Crystal & Symmetry & System & Method & Mean distance to the nearest neighbour [Å] & Distance between the film's outermost nuclei [Å] & Shortest distance between two atoms [Å] \\
\hline
cubic InP & F-43m, No. 216 & (110) surface plane, 4.2 Å slab & PBE & 2.507 & 2.575 & 2.507 \\
Sb4Se3Te3 & C2/m & (010) surface, 6.2 Å film & PBE & 2.750 & 4.373 & 2.584 \\
InLiO & P4/mmm, No. 123 & (110) surface plane, 6.2 Å slab & LDA & 2.070 & 4.489 & 1.916 \\
bcc Fe & Im-3m, No. 229 & (111) surface plane, 9.7 Å slab & PBEsol & 2.358 & 8.681 & 2.334 \\
FePtNi2 & Imma, No. 74 & (110) surface plane, 4.2 Å slab & PBEsol & 2.445 & 2.197 & 2.410 \\
ordered Ga0.5Al0.5P0.5Sb0.5 & R3m, No. 160 & (11-20) surface plane, 8.2 Å slab & PBEsol & 2.419 & 7.225 & 2.333 \\
Ge2Sb2Te5 & Cm, No. 8 & (010) surface plane, 6.0 Å slab & r2SCAN & 2.743 & 3.483 & 2.695 \\
Hf2CN & R-3m, No. 166 & (11-20) surface plane, 8.0 Å slab & PBEsol & 2.179 & 6.437 & 2.136 \\
MgPbSeTe & R3m, No. 160 & (11-20) surface plane, 8.5 Å slab & r2SCAN & 2.692 & 7.393 & 2.542 \\
ScB2N3 & C2/m, No. 12 & (100) surface plane, 10.9 Å slab & PBE & 1.584 & 8.972 & 1.434 \\
ordered Sc0.5Al0.5N & Pna2_1, No. 33 & (010) surface plane, 10.3 Å slab & r2SCAN & 1.900 & 8.567 & 1.799 \\
GaAlNP & P3m1, No. 156 & (11-20) surface plane, 5.2 Å slab & PBEsol & 2.029 & 4.389 & 1.809 \\